Computed values

| formula | case | theory | total net Bader charge summed over the adsorbate atoms [e] | ΔΦ (after minus before adsorption) [eV] | highest harmonic wavenumber of the adsorbate [cm^-1] |
|---|---|---|---|---|---|
| CH₃O on Ru(101̄5) precovered with C7H11 (2,4-dimethylpentadienyl) at 1.2 per nm² | 1.69 nm² cell, dmpd: 2,4-dimethylpentadienyl | rev-vdW-DF2 | -0.51 | -0.07 | 2973 |